Within HSE06 on r2SCAN geometries, an O atom (neighbours Ga at 1.82 Å (which has 3 O), Zn at 1.89 Å (4 O), In at 2.18 Å (6 O); 3.0 Å from the defect) at an O vacancy holding one H (charge 0; as H on metal; the missing O was bonded to 1 In, 1 Ga and 2 Zn; nearest metals Ga at 1.8 Å, Zn at 2.1 Å, In at 2.4 Å, Zn at 2.5 Å and Ga at 3.5 Å) in amorphous InGaZnO4 (cooled at 3 K/ps) (remark: a learned potential made the glass; it may ionize in a larger cell; this form is never the stable one in HSE06) is found to have a local s spin magnetization inside the PAW sphere of 0.005 electrons and a np↑ − np↓ within the atomic PAW sphere of 0.057 electrons.